Calculated properties

PET-OMat-S (machine-learned potential) predicts that MnFe3 (C2/m, No. 12) (uniaxially strained by +3% along [001]) has a volume per atom of 11.1 Å^3/atom.
PBE predicts that ordered CdSe0.5Te0.5 (P-4m2, No. 115) has a volume per atom of 33.0 Å^3/atom.